Formula  System  Theory  Remark  ²⁹Si isotropic hf coupling (Axx + Ayy + Azz)/3 [MHz]  Anisotropic ²⁹Si hyperfine constant b (A∥ = a + 2b) [MHz]
4H-SiC  (Ga(Si) + Ga(Si)) complex, 4H polytype, charge -1, spin 1/2, on the hexagonal site of Si and the hexagonal site of Si, about Cs symmetry, nucleus: Si with 4 C at 1.85 to 1.90 Å, 3.56 Å from the atom with the most spin, mean of 2 alike  HSE  the isotropic part lacks core polarization  8.64  -0.19